First-principles data

| Compound | Symmetry | Case | Functional | Remark | Result | measured |
|---|---|---|---|---|---|---|
| Ga8PAs4Sb3 | Cm | - | PBEsol | - | calculated HOMO-LUMO gap 0.000 eV | - |
| Nb₅Pd₄As₄ | - | slab cut parallel to the (110) plane, ~7 Å thick, outermost Pd replaced by Au | HSE06 | - | density of electronic states g(E) within roughly 0.2 eV on either side of the Fermi level 0.490 states/eV per atom | - |
| CrRh₂Se₄ | P-1 | Ir_Rh, 1 in every 8 substituted | PBEsol | - | density of electronic states g(E) within roughly 0.4 eV on either side of the Fermi level 0.552 states/eV per atom; total magnetic moment per cell 0.004 Bohr magnetons; highest spin moment of any atom 2.556 Bohr magnetons | - |
| Zr₄Ag | I4/mmm | - | HSE03 | - | density of electronic states g(E) within roughly 0.4 eV on either side of the Fermi level 0.876 states/eV per atom | - |
| MgScZn3 | Cmcm | (001) surface, 8.7 Å film | r2SCAN+rVV10 | - | surface energy 1.55 J m⁻² | - |
| CuCo₆Pd | Amm2 | - | PBEsol | - | V/N 11.1 Å³ per atom | - |
| copper titanate | P-1 | neutral Ti_Cu, 30-atom host supercell, chemical potentials taken from the elemental phases | PBEsol | doubtful | ΔEf -6.55 eV | - |
| theta-alumina | - | (100) surface, t_film = 11.5 Å | rigid-ion Morse (force field) | - | surface energy 1.72 J m⁻² | Al2O3 (phase not stated): mean surface energy = 0.905 J/m² (face) |
| MgLaNi₂As₂ | P-3m1 | (11-20) surface, t_film = 8.2 Å | PBEsol | - | density of electronic states g(E) within roughly 0.2 eV on either side of the Fermi level 0.637 states/eV per atom | - |
| RhSbS | P213 | (001) surface, 9.0 Å film | mTASK | - | E_vac − E_VBM 4.71 eV | - |
| FeBi2F8 | C2/m | (100) surface, 9.3 Å film | HSE06 | - | surface energy 0.76 J m⁻² | - |
| Zr3TaWC5 | Cm | neutral Zr vacancy (site 2 of 3), 30-atom cell | r2SCAN+SOC | - | density of electronic states g(E) within roughly 0.4 eV on either side of the Fermi level 0.305 states/eV per atom | - |
| CeRuSiH | P4/nmm | - | PBEsol | - | magnetization M 0.11 μ_B/atom | - |
| LaIrSiP | P4/nmm | - | vdW-DF2 | - | density of electronic states g(E) within roughly 0.4 eV on either side of the Fermi level 0.344 states/eV per atom | - |
| TiNbZnSn | Pmmm | Pb_Sn, 1 in every 8 substituted | r2SCAN+SOC | - | density of electronic states g(E) within roughly 0.4 eV on either side of the Fermi level 0.480 states/eV per atom | - |
| Zr2AlN | R-3m | (11-20) surface, 8.0 Å film | r2SCAN | - | density of electronic states g(E) within roughly 0.2 eV on either side of the Fermi level 0.513 states/eV per atom | - |